Crystal	Space group	System	Functional	Density of electronic states g(E) within roughly 0.2 eV on either side of the Fermi level [states/eV per atom]
Mo$_2$PdV$_3$	P4/mmm, tetragonal	(110) facet, thickness t = 8.7 Å	SOGGA	1.063